According to DFT-r2SCAN, the Sn4P3 (0001) surface [R-3m] (Sn termination above P) has an outward displacement of the outermost Sn atoms relative to the slab centre of 0.08 Å.
According to DFT-r2SCAN, a neutral O vacancy (V_O) in zinkosite (ZnSO4) (8d site (0.12, 0.07, 0.33), O-rich conditions) has a formation energy E_f of 2.76 eV.